DFT results

rev-vdW-DF2 run on Sc(CH3NC(CH3)NCH2) adsorbed on Al/Sc-terminated Al3Sc(111) precovered with 12.1 N per nm², slab area 1.16 × 10⁻¹⁴ cm² per cell (remark: the surface itself rearranges; the layer rearranges into a lower form than its reference; the layer has a lower arrangement that the search missed; may include a further rebuilding of the surface) finished: minimum Sc-Sc bond length between adsorbate and surface = 2.72 Å, smallest bond length between Sc of the adsorbate and Al of the surface = 3.18 Å, smallest bond length between C of the adsorbate and Al of the surface = 2.01 Å, smallest bond length between N of the adsorbate and Al of the surface = 2.13 Å, longest carbon-nitrogen bond length in the adsorbate = 1.51 Å, r(C–C) within the adsorbate = 1.50 Å